At the rev-vdW-DF2 level, the band of the O-H stretch of hydrogen-bonded OH bonded to Hf and Si (one mode per cell) at the reacting site after the step O-H* + HfCl4 → O-HfCl3* + HCl on α-quartz SiO2(0001) with 9.7 geminal silanols per nm² (1.4 nm² cell) (remark: not checked against measurements; the product may have lower forms) shows an integrated IR absorption intensity per cell, polarised along the surface normal of 21 km/mol.